Simulation summary

At the r²SCAN+rVV10 on rev-vdW-DF2 geometries level, an ordered monolayer of the phosphonic acid C4H11O3P (R-PO(OH)2 → RPO3H* + ½ H2, R = butyl) on bare WC(0001), ending in W (remark: this kind of calculation missed its lab check) shows a packing density with the lowest energy per molecule among 3.42, 3.9 and 4.55 of 4.55 molecules/nm².